Computed values

With DFT-PBEsol, we obtain for HfO2 (Pbcn) a density of 9.691 g/cm³, a mean distance to the nearest neighbour of 2.028 Å, a lattice constant a of 4.882 Å, a lattice constant b of 5.697 Å, a lattice constant c of 5.188 Å and a mean distance from the Hf site to its 6 nearest neighbours of 2.081 Å. Experiment gives HfO2 (phase not stated) a density of 10.1 g/cm³.

Calculations on Ca2Mn2N (P4/mmm, #123) with PET-OMat-S (machine-learned potential) yield a volume of 19.3 Å³ per atom.